Calculated properties

Experimentally, unstrained V3Au (A15, Pm-3n) has a band gap of 0 eV (a metal, no gap). Calculations on Cr3Si-type V₃Au (cell parameters taken from V₃Ga) with revTPSS yield a calculated band gap of 0.00 eV.